Simulation summary

When an iron adatom on gold (100) is calculated with r2SCAN+rVV10 (remark: this method missed its lab check on barriers), the hopping barrier along the easiest diffusion direction is 1.025 eV and the E<sub>a</sub> (exchange mechanism, adatom with surface atom) is 0.259 eV. When an ordered monolayer of the amine C12H27N (R-NH2 → RNH2*, R = dodecyl) on clean rutile SnO<sub>2</sub> (110) surface is calculated with BEEF-vdW on rev-vdW-DF2 geometries (remark: this kind of calculation missed its lab check; sensitive to the slab's thickness; at one density or more, not every molecule is bonded to the surface), the most favourable monolayer density in terms of energy per molecule (of 2.33, 3.11 and 4.66) is 2.33 molecules/nm². We ran r2SCAN on r2SCAN+rVV10 geometries on a C atom (in C8H21N2Si; bonded to 3 H and C; one of 6 alike) of reacted SiH2(NHtBu)2 (split into C8H21N2Si (on Mo) and H (on Mo)) on bare Mo(110) (coverage 0.65 per nm²) (remark: other products may be lower) and found that its initial-state Bader charge of C (no core hole) is 0.00 e, its final-state Bader charge of C, including the core-hole charge is -1.12 e, its screening electrons gained by the adsorbate with the core hole (Bader count, which overstates charge transfer) is 0.48 and its range of initial-state C 1s core-level shifts among like atoms (max − min) is 0.26 eV. We ran r2SCAN on r2SCAN+rVV10 geometries on a surface Al atom (bonded to 3 N, and to F of the adsorbate; 0.1 Å above the adsorbate-free surface's top heavy atom; one of 2 alike) beside reacted BF3 (split into BF2 (on Al and N) and F (on Al)) on bare AlN(10-10) (coverage 1.08 per nm²) (remark: other products may be lower) and found that its initial-state Bader charge of Al (no core hole) is 2.44 e, its final-state Bader charge of Al, including the core-hole charge is 2.80 e and its range of initial-state Al 2p3/2 core-level shifts among like atoms (max − min) is 0.07 eV. When an O atom (bonded to 3 Ga at 1.89 to 1.92 Å) in amorphous In-Ga-O with In:Ga = 1:1 (defect-free, melt-quenched sample 7) is calculated with LAK on r2SCAN geometries (remark: such values missed their lab check; a learned potential made the glass), the nuclear quadrupole coupling constant C_Q of ¹⁷O is 5.94 MHz. When the aqueous equilibrium [Ti(H2O)6]³⁺ + C2H6O7P2²⁻ ⇌ [Ti(C2H6O7P2)(H2O)4]⁺ + 2 H2O (ligand, in any protonation state: 1-hydroxyethane-1,1-diphosphonate) is calculated with ωB97M-V/SMD//B3LYP-D4 with 12 explicit outer waters (remark: this method missed its lab check; the method's mean absolute error on like measurements is 2.5 log units), the log K for binding at 25 °C is 8.3 and the standard Gibbs free energy of reaction at 25 °C is -47.3 kJ mol⁻¹. We ran PBEsol on HSE06 geometries on Al on Hf's site next to Si on Hf's site in HfZrO4 in Pc (polar orthorhombic phase, Hf and Zr in alternate (001) planes, charge 0, spin 1/2, about C1 symmetry, nucleus: Zr with 7 O at 2.05 to 2.32 Å, 3.44 Å from the atom with the most spin) (remark: a lower, rearranged state exists; the isotropic part is numerically unsure by about 3 MHz; the isotropic part lacks core polarization) and found that its isotropic component of the ⁹¹Zr hyperfine tensor is 3.69 MHz. We ran RPBE//rev-vdW-DF2 on the reaction SiH3SiH2SiH2* → SiH3SiH2* + SiH2* on Mo/Si-terminated tetragonal MoSi2(110) (remark: a bond is so stretched that an adsorbate may be little more than its pieces) and found that its activation energy from the adsorbed reactant is 0.49 eV. When an In atom (bonded to 5 O; to 6 O without the defect; 1.78 Å from the defect) at an O vacancy (charge +2; the missing O was bonded to 3 In; nearest metals In at 1.8 Å, In at 2.1 Å, In at 2.5 Å, In at 3.3 Å and Ga at 3.3 Å) in amorphous In-Ga-O with In:Ga = 2:1 is calculated with DFT-r2SCAN (remark: not checked against measurements; a learned potential made the glass; includes a lasting rearrangement of the glass; without the cell's charged background, about 0.2 eV higher per unit of positive charge; with the core hole its sign may differ), the initial-state In 1s binding energy relative to the average for indium in the defect-free film is -0.18 eV and the initial-state ΔBE(In 1s) vs. the same atom without the defect is 0.21 eV. When the point defect Mg<sub>Ti</sub> in Al1 N2 Ti1 in I4<sub>1</sub>/amd (atomically ordered alloy) is calculated with DFT-r2SCAN, the net Bader charge of magnesium is 1.72 e, the atomic magnetic moment of magnesium is 0 μB, the relaxation volume is 0.4 Å^3 and the nearest Mg–N separation is 2.10 Å. When a bilayer of PtSSe (S-Pt-Se from the bottom) on GaS with its upper layer shifted 5/12 of the cell's long diagonal from AbbA AbC stacking (stacking letters from the bottom up, uppercase anions and lowercase cations, common strained lattice, AbbA BcA at a shift of 1/3) is calculated with r2SCAN+rVV10 (remark: not checked against measurements), the energy measured from the AbbA BcA stacking sequence is 10.92 meV per unit cell, the d<sub>int</sub> (distance between the layers' facing atomic planes) is 3.100 Å and the dipole potential step (upper vacuum relative to lower vacuum) is 544.2 mV. We ran RPBE//rev-vdW-DF2 on CH<sub>3</sub>CH(CH<sub>3</sub>)OH* dissociation to CH<sub>3</sub>CH(CH<sub>3</sub>)O* and H* on Ir(111) with 1.9 preadsorbed methylcyclopentadienyl groups per nm² (cell cross-section 1.61 nm^2) (remark: it binds differently on the clean surface; the clean surface's cell may differ in width) and found that its transition-state destabilisation relative to the clean surface, both energies referenced to the gas (positive = less stable) is 0.30 eV. When barium tin oxide in Pm-3m (cubic perovskite phase, loaded in tension along [100] under uniaxial-stress conditions) is calculated with DFT-r2SCAN (remark: past the first instability in r2SCAN), the true tensile stress σ at ε = 7.5% is 13.2 GPa, the true tensile stress σ at ε = 10% is 15.7 GPa, the true tensile stress σ at ε = 12.5% is 17.5 GPa, the true tensile stress σ at ε = 15% is 18.8 GPa, the true tensile stress σ at ε = 17.5% is 19.7 GPa and the true tensile stress σ at ε = 20% is 20.1 GPa. We ran TASK on a Si dangling bond (backed by three N) with added O near the interface of Si3N4 on the polar faces of GaN (1.0 Å into the amorphous Si3N4 from interface 2, the N face, (000-1), of GaN against Si3N4) (remark: one site in one model; a lower structure may be missing; the passivant also bonds to other atoms; its rebonding leaves an atom further out short of a bond; the same calculation in HSE06 missed its lab check) and found that its +1/-1 trap level above the GaN valence band edge is 1.13 eV. We ran PBE0-D3(BJ)/SMD//B3LYP-D4 on the aqueous In(OH)<sub>2</sub>(H<sub>2</sub>O)-AsH<sub>2</sub> + OH⁻ reaction (In–As cleavage, InAs cluster model) (2 additional explicit water molecules, 1 M etchant, hydrolysis) (remark: this method missed its lab check; no saddle was found, so a constrained structure stands in for it; includes the metal's uptake of water; the metal may hold too few waters) and found that its Gibbs free energy of the first transition state (In-O bond formation and In-As bond cleavage) relative to the separated reactants at 25 °C is 61.6 kJ mol⁻¹. When acetylacetone in its enol form on bare Nb(110) (intact molecule, surface coverage 0.81 nm^-2) is calculated with vdW-DF2 (remark: the same calculation in r2SCAN+rVV10 missed its lab check; at best metastable, as a reacted form is lower in r2SCAN+rVV10), the adsorption energy E<sub>ads</sub> (negative = exothermic) is -1.86 eV. When the reaction Si3H8* → SiH3SiH2* + SiH3* on Ni-terminated δ-Ni2Si(100) (axes b < a < c) precovered with 5.7 CO per nm² (cell cross-section 1.05 nm^2) is calculated with harmonic transition-state theory on optB88-vdW//rev-vdW-DF2 (remark: the same calculation in rev-vdW-DF2 missed its lab check on clean surfaces' barriers; the layer rearranges into a higher form than its reference, and a lower one may exist; it may split as it lands; the barrier may be too high, as the path starts above the reactants' lowest state), the log10 of the forward rate constant in s⁻¹ at 200 °C is 0.8, the log10 of the forward rate constant in s⁻¹ at 300 °C is 2.7 and the log10 of the forward rate constant in s⁻¹ at 400 °C is 4.0. We ran DFT-HSE06 on the point defect Y<sub>Zr</sub> in monoclinic zirconium dioxide (spin magnetic moments of 2 and 1 μB in charge states +1 and 0, respectively, metastable in charge state 0) (remark: the same atoms are lower as another defect) and found that its configuration-coordinate difference ΔQ between the q = +1 and q = 0 equilibrium geometries is 2.75 amu^½ Å and its max. atomic displacement, +1/0 is 0.18 Å. We ran DFT-r2SCAN on Sn_In-F complex near the a-HfO<sub>2</sub>/a-In<sub>2</sub>O<sub>3</sub> interface (0.3 Å into the a-In<sub>2</sub>O<sub>3</sub> from interface 1) (remark: one site in one model; its depth differs with its charge; not checked against measurements) and found that its F binding energy with E<sub>F</sub> at midgap of a-In<sub>2</sub>O<sub>3</sub> (free-atom reference, positive = bound) is 2.85 eV and its energy gain on capture of a free F atom (positive if bound), Fermi level at the a-In<sub>2</sub>O<sub>3</sub> conduction band minimum is 3.41 eV. When SiH<sub>2</sub>Cl<sub>2</sub>* → SiHCl<sub>2</sub>* + H* on Cl-precovered, Si-terminated Mo<sub>3</sub>Si(110) (8.9 Cl/nm²) (cell cross-section 1.35 nm^2) is calculated with rev-vdW-DF2 (remark: this method missed its lab check on clean surfaces' barriers; the barrier may be too low, as DFT didn't follow the whole path), the saddle-point energy with respect to the gaseous reactant is 1.63 eV. We ran r2SCAN on HSE06 geometries on Bi on Y's site in cubic Y2O3 in Ia-3 (charge -3, spin 1/2, on the Y site with 6 O at a mean 2.28 Å, about C1 symmetry, nucleus: O with 3 Y at 2.20 to 2.26 Å and 1 Bi at 2.36 Å, 2.36 Å from the atom with the most spin) (remark: this charge is never the stable one) and found that its ¹⁷O quadrupole coupling constant is -2.95 MHz and its net unpaired spin inside the atomic Voronoi polyhedron is 0.061 electrons. We ran DFT-r2SCAN on a Zn atom (bonded to 4 O; 3.18 Å from the defect) at an O vacancy with two H 2.1 and 4.1 Å away (charge +2; as one H on metal and a hydroxyl; the missing O was bonded to 1 In and 2 Ga; the metals nearest to the vacant site are Ga at 2.4 Å, In at 2.5 Å, Ga at 2.6 Å, In at 3.2 Å and In at 3.3 Å) in a-InGaZnO (In:Ga:Zn = 3:2:1) (remark: such values missed their lab check; a learned potential made the glass) and found that its nuclear quadrupole coupling constant C_Q of ⁶⁷Zn is 17.9 MHz and its asymmetry η<sub>Q</sub> of the quadrupole coupling tensor is 0.55. We ran rev-vdW-DF2 on CH4 adsorbed on Si-terminated tetragonal WSi2(112) precovered with 4.8 CH3 per nm² (1.24 nm² cell) and found that its Bader charge on the adsorbate (net) is -0.01 e, its work function change upon adsorption, ΔΦ is -0.03 eV and its highest harmonic vibrational frequency of the adsorbate is 3057 cm⁻¹. When the band of the C-C stretch of CH2 bonded to C and Si (mixed with the C-C stretch of CH3 bonded to C; one mode per cell) at the reacting site after the step O-H* + Si(nPr)(OMe)3 → O-Si(nPr)(OMe)2* + MeOH on alpha-cristobalite SiO<sub>2</sub> (101) surface carrying 4.9 × 10¹⁴ single silanols/cm² (supercell cross-section 1.6 nm²) is calculated with rev-vdW-DF2 (remark: not checked against measurements; the product may have lower forms), the IR band intensity per simulation cell (electric field along the surface normal) is 0.2 km/mol.